r2SCAN+rVV10 run on orthorhombic ordered RbTe₀.₅S₀.₅ (space group Pnma) finished: S 3p PDOS per atom integrated over occupied states = 5.0, centre of gravity of the occupied S 3p states with respect to the top of the valence band = -1.83 eV
r2SCAN+U run on LiCrV(PO4)2(OH)2 (space group P1) finished: P 3p PDOS per atom integrated over occupied states = 1.0, centre of gravity of the occupied P 3p states with respect to the top of the valence band = -6.09 eV, O 2p PDOS per atom integrated over occupied states = 5.0, centre of gravity of the occupied O 2p states with respect to the top of the valence band = -3.89 eV
DFT-r2SCAN run on tetragonal gadolinium platinum indium silicide GdPt₂InSi (space group P4/nmm) finished: Gd 5d PDOS per atom integrated over occupied states = 2.0, band center ε_5d − E_F of occupied Gd states = -2.88 eV, Gd 4f PDOS per atom integrated over occupied states = 7.1, band center ε_4f − E_F of occupied Gd states = -5.66 eV, Pt 5d PDOS per atom integrated over occupied states = 9.0, band center ε_5d − E_F of occupied Pt states = -3.96 eV
DFT-r2SCAN run on monoclinic intermetallic Ir₅CuGa₆ (space group P2/m) finished: Ir 5d PDOS per atom integrated over occupied states = 8.1, band center ε_5d − E_F of occupied Ir states = -3.18 eV, Cu 3d PDOS per atom integrated over occupied states = 9.7, band center ε_3d − E_F of occupied Cu states = -3.55 eV, Ga 4s PDOS per atom integrated over occupied states = 1.0, band center ε_4s − E_F of occupied Ga states = -8.25 eV
DFT-r2SCAN run on tetragonal intermetallic PdAu₂Zn₃ (space group P4/mmm) finished: Pd 4d PDOS per atom integrated over occupied states = 9.6, band center ε_4d − E_F of occupied Pd states = -3.26 eV, Au 5d PDOS per atom integrated over occupied states = 9.8, band center ε_5d − E_F of occupied Au states = -5.11 eV, Zn 3d PDOS per atom integrated over occupied states = 10, band center ε_3d − E_F of occupied Zn states = -7.73 eV
DFT-r2SCAN run on Tl2Pd2US4 (space group C2/m) finished: U 5f PDOS per atom integrated over occupied states = 2.9, band center ε_5f − E_F of occupied U states = -1.28 eV, S 3p PDOS per atom integrated over occupied states = 4.4, band center ε_3p − E_F of occupied S states = -3.51 eV
r2SCAN+U run on Sr2FeNbO6 (space group P4/mmm) finished: Fe 3d PDOS per atom integrated over occupied states = 5.6, centre of gravity of the occupied Fe 3d states with respect to the top of the valence band = -5.60 eV, Nb 4d PDOS per atom integrated over occupied states = 2.6, centre of gravity of the occupied Nb 4d states with respect to the top of the valence band = -4.61 eV, O 2p PDOS per atom integrated over occupied states = 5.1, centre of gravity of the occupied O 2p states with respect to the top of the valence band = -2.80 eV
DFT-r2SCAN run on orthorhombic intermetallic MoRh₄Ir (space group Cmmm) finished: Mo 4d PDOS per atom integrated over occupied states = 5.0, band center ε_4d − E_F of occupied Mo states = -3.59 eV, Rh 4d PDOS per atom integrated over occupied states = 8.2, band center ε_4d − E_F of occupied Rh states = -3.08 eV, Ir 5d PDOS per atom integrated over occupied states = 7.8, band center ε_5d − E_F of occupied Ir states = -3.89 eV
DFT-r2SCAN run on orthorhombic intermetallic Zr₃Ni₂Ga₆ (space group Pmmn) finished: Ga 4p PDOS per atom integrated over occupied states = 2.2, band center ε_4p − E_F of occupied Ga states = -3.50 eV
DFT-r2SCAN run on orthorhombic intermetallic NbVCo (space group Imma) finished: Nb 4d PDOS per atom integrated over occupied states = 4.3, band center ε_4d − E_F of occupied Nb states = -2.17 eV, V 3d PDOS per atom integrated over occupied states = 4.0, band center ε_3d − E_F of occupied V states = -1.98 eV, Co 3d PDOS per atom integrated over occupied states = 7.8, band center ε_3d − E_F of occupied Co states = -2.36 eV
DFT-r2SCAN run on YRuIn (space group P21/m) finished: In 5p PDOS per atom integrated over occupied states = 2.0, band center ε_5p − E_F of occupied In states = -2.80 eV
DFT-r2SCAN run on tetragonal scandium iridium germanide Sc₂IrGe₂ (space group P4/mbm) finished: Sc 3d PDOS per atom integrated over occupied states = 1.9, band center ε_3d − E_F of occupied Sc states = -2.15 eV, Ir 5d PDOS per atom integrated over occupied states = 8.1, band center ε_5d − E_F of occupied Ir states = -2.93 eV, Ge 4s PDOS per atom integrated over occupied states = 1.3, band center ε_4s − E_F of occupied Ge states = -9.54 eV